Simulation summary

Crystal & Space group & System & Theory & Remark & Result \\
\hline
W₂MoN₃ & C2 & - & DFT (r2SCAN) & - & unit cell dimension a 8.567 Å; length of lattice vector b 4.946 Å; lattice parameter c 6.425 Å \\
AgS₂ & Pa3̄ & neutral vacant Ag site, calculated in a cell of 24 atoms & v2-sregTM & - & near-Fermi-level density of states (DOS, window half-width ≈ 0.4 eV) 0.458 states/eV per atom \\
Mg2Ir2Al & Immm & (010) surface, 8.3 Å film & DFT (r2SCAN) & - & near-Fermi-level density of states (DOS, window half-width ≈ 0.2 eV) 0.855 states/eV per atom \\
LuScO₃ (112̄0) & P6₃/mmc & film 7.0 angstroms in thickness & DFT (r2SCAN) & - & calculated direct gap Eg,dir 3.390 eV \\
CaZrO3 & Cmcm & (010) surface, 5.2 Å film & SevenNet-l3i5 (machine-learned potential) & - & γ_surf 1.50 J m-2 \\
TiNb₂Cu & P4mm & neutral Ti-on-Nb antisite defect (next to 2 Cu, 8 Nb and 4 Ti), calculated in a cell of 32 atoms & DFT (r2SCAN) & - & average outward breathing displacement of the defect's nearest neighbours -0.002 Å; maximum host-atom displacement Δr_max 0.043 Å \\
SnSi4C5 & Cm & Ge substituting for Si (site 1 of 4), 1 in 12 & GFN1-xTB (tight binding) & - & calculated widest band gap in the vicinity of the Fermi level 1.853 eV; calculated E_gap (HOMO-LUMO) 1.853 eV \\
Ba₄PBiO (100) & I4mm & film 10.2 angstroms in thickness & r2SCAN+rVV10 & - & conduction band minimum below the vacuum level 1.55 eV \\
TiNbMo & P3m1 & - & PET-OMAD-S (machine-learned potential) & - & elastic stiffness coefficient c44 60.76 GPa; ν (Hill average) 0.364; speed of sound (longitudinal, polycrystalline) 5.284 km s⁻¹; polycrystalline transverse sound velocity 2.443 km s⁻¹; Debye temperature from elastic wave velocities 323.9 K \\
HfTiSi₄ (100) & Pmma & film 9.0 angstroms in thickness & DFT-LDA & - & near-Fermi-level density of states (DOS, window half-width ≈ 0.2 eV) 0.373 states/eV per atom \\
W3Mo2Ge2Si8 & C2/m & (001) surface, 11.4 Å film & DFT (PBEsol) & - & near-Fermi-level density of states (DOS, window half-width ≈ 0.2 eV) 0.505 states/eV per atom \\
InTe-II & - & Pt at the In position, 1 out of 16 & SevenNet-l3i5 (machine-learned potential) & - & substitution energy 0.31 eV \\
ZrSe₂I₂ & C2/m & freestanding sheet, thickness of 3 layers & HSE06+D3 & - & cleaving energy 0.16 J m-2 \\
Hf5ZrC3N3 & P3m1 & neutral Hf vacancy (site 1 of 5), 36-atom cell, from the pure elements & DFT (r2SCAN) & - & defect formation energy 5.58 eV \\
BaPdAgZn & - & thin (112̄0)-oriented layer, approx. thickness 9 Å, Cu instead of the outermost Ag & DFT (r2SCAN) & - & near-Fermi-level density of states (DOS, window half-width ≈ 0.2 eV) 0.338 states/eV per atom \\
Fe₄Rh₅Zn & P4/mmm & - & hybrid DFT (HSE06) & doubtful: it includes the strain energy of another functional's geometry & ΔHf -0.60 eV per atom \\